Task: estimate the HSE06 result for intermetallic Y<sub>2</sub>IrPd<sub>3</sub> (space group R-3m) (under 12 GPa pressure).
Answer: density of states within about 0.2 eV of the Fermi level 0.605 states/eV per atom

Q: What does r2SCAN give for Zr<sub>3</sub>Ti<sub>3</sub>C<sub>2</sub>N<sub>4</sub> (space group Pmm2) (-2.4% uniaxial strain parallel to [010])?
A: The density of states within about 0.4 eV of the Fermi level is 0.318 states/eV per atom, the energy relative to the unstrained cell is 10.73 meV/atom and the uniaxial stress, positive in tension is -13.20 GPa.

Q: What does r2SCAN give for intermetallic La<sub>3</sub>Cu<sub>2</sub>Cd<sub>4</sub> (space group C2/m)?
A: The mean distance from the Cd site to its 3 nearest neighbours is 2.826 Å.

Q: What does r2SCAN give for intermetallic Nb<sub>3</sub>Mn<sub>5</sub>Co<sub>3</sub>Zn (space group P3m1) (+1.5% strain along the [0001] axis, no transverse cell relaxation) (remark: doubtful)?
A: The density of states within about 0.4 eV of the Fermi level is 0.986 states/eV per atom, the spin polarisation near the Fermi level is -14.66 % and the largest spin moment on one atom is 2.502 μB.

Q: What does PBEsol give for cobalt selenide (Co<sub>3</sub>Se<sub>2</sub>) (space group Cmcm)?
A: The calculated band gap is 0.00 eV.

Task: estimate the PET-OMat-S (machine-learned potential) result for barium iron hydride (Ba<sub>2</sub>FeH<sub>6</sub>) (space group Fm-3m).
Answer: volume 13.8 Å³/atom

Task: estimate the r2SCAN result for L12 ScIr<sub>3</sub> (space group Pm-3m).
Answer: elastic constant C44 179.3 GPa, Poisson's ratio (Hill average) 0.301, longitudinal speed of sound in a polycrystal 4.984 km/s, transverse speed of sound in a polycrystal 2.659 km/s and elastic Debye temperature 358.2 K

Q: What does PET-OMAD-S (machine-learned potential) give for Nb<sub>3</sub>TiB<sub>2</sub>Sn<sub>2</sub> (space group P3m1)?
A: The volume is 16.0 Å³/atom.

Task: estimate the PET-OMat-S (machine-learned potential) result for intermetallic V<sub>15</sub>Nb (space group Cmmm).
Answer: volume 13.8 Å³/atom

Task: estimate the N12-SX result for Pb<sub>2</sub>ZnSnSe<sub>2</sub>S<sub>2</sub> (space group Pm).
Answer: calculated band gap 0.36 eV

Q: What does AM05 give for intermetallic YRu (space group Pm-3m) (-1.5% uniaxial strain parallel to [111])?
A: The volume is 18.8 Å³/atom.

Q: What does HSE06 give for scandium rhodium tin germanide (Sc<sub>2</sub>Rh<sub>4</sub>SnGe) (space group P4/nmm) (remark: doubtful)?
A: The density of states within about 0.4 eV of the Fermi level is 0.209 states/eV per atom.